formula, space group, system, theory, remark, formation energy E_f [eV]
Sn2GeSiO8, "C2, no. 5", "neutral lithium interstitial, supercell size: 24 atoms, reference: pure elements", r2SCAN+rVV10, doubtful: it includes the strain energy of another functional's geometry, -2.08
Al2SeS, "P-6m2, no. 187", "neutral sulfur vacancy, supercell size: 32 atoms, reference: pure elements", rev-vdW-DF2, -, 3.92
TaNbSi2C4, P3m1, "neutral C vacancy (next to 3 Si and 1 Ta), 32-atom cell, from the pure elements", PBE, doubtful: it includes the strain energy of another functional's geometry, 1.79
tetragonal scheelite BiVO4, I41/a, "neutral Bi-on-V antisite, 24-atom cell, from the pure elements", PBEsol, doubtful, 6.65
TiAs, P63/mmc, "neutral As vacancy (site 2 of 2), 32-atom cell, Ti-rich", PBE, -, 1.52
magnesium cadmium zinc oxide MgCd2ZnO4, "P3m1, no. 156", "neutral oxygen vacancy (next to 1 Cd and 3 Mg), supercell size: 32 atoms, reference: pure elements", PBEsol, -, 4.36
C15 ZrV2, Fd-3m, "neutral V-on-Zr antisite, 24-atom cell, V-rich", PET-OMAD-S (machine-learned potential), -, 0.64
nickel sulfide Ni3S4, "Fd-3m, no. 227", "neutral sulfur vacancy, supercell size: 28 atoms, chemical potential limit: Ni-rich", r2SCAN, -, 0.62